Task: estimate the HSE06 ΔSCF on r2SCAN+rVV10 geometries result for a surface In atom (bonded to 3 P; 0.7 Å below the surface's top heavy atom; one of 6 alike) of pristine InP(110).
Answer: In 3d5/2 BE shift from the substrate signal 0.33 eV

Q: What does r2SCAN ΔSCF on r2SCAN+rVV10 geometries give for a surface In atom (bonded to 3 O, and to C of the adsorbate; 0.5 Å below the adsorbate-free surface's top heavy atom) beside reacted ZnEt2 (split into C2H5Zn (on O) and C2H5 (on In)) on bare amorphous InGaZnO4 substrate (adsorption density 0.86 nm⁻²) (remark: its lab check passed, but had no case like this; one small patch, and a learned potential made the glass; other products may be lower)?
A: The In 3d5/2 BE shift from the substrate signal is -0.20 eV, the In 3d5/2 BE shift from the substrate line (initial-state part only) is -0.26 eV and the In 3d5/2 core-level shift from the substrate line (final-state part only) is 0.06 eV.

Task: estimate the HSE06 ΔSCF on r2SCAN+rVV10 geometries result for an In atom (bonded to 2 C, and to N of the surface) of intact adsorbed InMe3 on bare β-Si3N4 (0001) surface (adsorption density 0.67 nm⁻²) (remark: not checked against measurements; the surface is metastable, as it has a lower form; partly dissociated, with a bond stretched by over 18%; at best metastable, as a reacted form is lower).
Answer: In 3d5/2 core-level shift vs. In bonded to 3 C in gas-phase TMIn 0.43 eV

Task: estimate the r2SCAN ΔSCF on r2SCAN+rVV10 geometries result for an In atom (bonded to 3 C, and to O of the surface) of intact adsorbed InEt3 on α-cristobalite SiO2(101) with 4.9 Q³ silanols/nm² (adsorption density 0.61 nm⁻²) (remark: not checked against measurements).
Answer: core-level In 3d5/2 binding-energy shift (relative to In bonded to 3 C in gaseous InEt3) -1.04 eV, initial-state part of the In 3d5/2 shift (relative to In bonded to 3 C in gaseous InEt3) -0.40 eV and final-state (screening) part of the In 3d5/2 shift (relative to In bonded to 3 C in gaseous InEt3) -0.64 eV